Calculated properties

optB88-vdW predicts that a neutral chlorine self-interstitial in W<sub>6</sub>PCl<sub>17</sub> in Imm2 (24 atoms/cell) has a total magnetic moment per cell of 1.055 μ_B and a max. atomic spin moment m<sub>s</sub> of 0.752 μ_B.